First-principles data

Task: estimate the TASK result for H_i near the HfO2/GaAs(110) interface (5.4 Å into the amorphous HfO2 from interface 1, the upper (110) face of GaAs against HfO2, bonded to 1 O at charge +1, bonded to 2 Hf at charge -1) (remark: one site in one model; the same calculation in HSE06 missed its lab check).
Answer: transition level above valence band of GaAs (+1/-1) 0.10 eV

Task: estimate the r2SCAN result for Ga-for-As substitution near the interface of pseudomorphic Al0.25Ga0.75As on GaAs(001) (0.9 Å into the GaAs from interface 1, at a site bonded to 4 Ga) (remark: one site in one model; not converged with the cell's size; the same calculation in HSE06 missed its lab check).
Answer: transition level above valence band of GaAs (0/-1) 0.18 eV and transition level above valence band of GaAs (-1/-2) 0.56 eV

Q: What does HISS give for a regular As-As bond with an added O atom near the Al2O3/As-terminated GaAs(001) interface (1.0 Å into the GaAs from interface 1, the upper As-terminated (001) face of GaAs against Al2O3) (remark: one site in one model; one charge is only metastable; the passivant doesn't stay bonded at the defect; the defect moves or rebonds away from this site; includes a wider rearrangement of the stack; the same calculation in HSE06 missed its lab check)?
A: The transition level above valence band of GaAs (+2/0) is -0.07 eV and the transition level above valence band of GaAs (+1/0) is -0.62 eV.